Simulation summary

Pt4SSe7 (Pm)
functional: rev-vdW-DF2
electronic DOS in a window of about ±0.4 eV centered on the Fermi energy: 0.290 states/eV per atom

MoGeSi (Pmn21), (1 0 0) surface, 10.1 Å film
functional: GGA-PBE
electronic DOS in a window of about ±0.2 eV centered on the Fermi energy: 0.248 states/eV per atom